Computed values

According to HSE06, Mg2ZnO3 (space group No. 164) has a magnetic moment per atom of 0.00 μB per atom.

According to r2SCAN, YMgNi (space group Cmcm) has a magnetic moment per atom of 0.00 μB per atom.

According to r2SCAN+rVV10, Ta2B2O7(C2O4) (space group Cm) has a magnetic moment per atom of 0.00 μB per atom.

At the r2SCAN+rVV10 level, La4Ac2TlIn (space group No. 139) shows a magnetic moment per atom of 0.00 μB per atom.

At the r2SCAN level, Li2MgSn2 (space group I4/mmm) shows a magnetic moment per atom of 0.00 μB per atom.

According to r2SCAN+rVV10, Cs2BaSnTe4 (space group I-42m) has a magnetic moment per atom of 0.00 μB per atom.

According to r2SCAN+rVV10, Li5Hg2Bi5 (space group No. 107) has a magnetic moment per atom of 0.00 μB per atom.

According to r2SCAN, rock-salt NbC has a magnetic moment per atom of 0.00 μB per atom.

At the r2SCAN level, BeP2 (space group No. 141) shows a magnetic moment per atom of 0.00 μB per atom.

According to r2SCAN, Hf3IrAu2Al3 (space group No. 174) has a magnetic moment per atom of 0.00 μB per atom.

At the r2SCAN level, Rh3InC (space group Pm-3m) shows a magnetic moment per atom of 0.00 μB per atom.

According to r2SCAN, Tc2Os (space group P63/mmc) has a magnetic moment per atom of 0.00 μB per atom.

At the r2SCAN level, CaSnSiO5 (space group No. 15) shows a magnetic moment per atom of 0.00 μB per atom.

At the PBEsol level, BiSn2Te4 (space group No. 166) shows a magnetic moment per atom of 0.00 μB per atom.

At the r2SCAN level, LuAl3(BO3)4 (space group R32) shows a magnetic moment per atom of 0.00 μB per atom.

At the r2SCAN level, LiPHF5 (space group No. 85) shows a magnetic moment per atom of 0.00 μB per atom.

According to rev-vdW-DF2, Sb2TeSe2 (space group No. 160) has a magnetic moment per atom of 0.00 μB per atom.

According to PBEsol, Na5PS4Br2 (space group No. 38) has a magnetic moment per atom of 0.00 μB per atom.

At the r2SCAN level, KAsS2 (space group No. 9) shows a magnetic moment per atom of 0.00 μB per atom.

According to r2SCAN, Sr2GaNbO6 (space group No. 225) has a magnetic moment per atom of 0.00 μB per atom.

At the PBEsol level, MgZrSi (space group No. 62) shows a magnetic moment per atom of 0.00 μB per atom.

At the r2SCAN level, Y5Ir2 (space group No. 15) shows a magnetic moment per atom of 0.00 μB per atom.

According to r2SCAN+rVV10, Rb2Sn2O3 (space group Pmmn) has a magnetic moment per atom of 0.00 μB per atom.

At the r2SCAN+rVV10 level, RbNaSO4 (space group No. 82) shows a magnetic moment per atom of 0.00 μB per atom.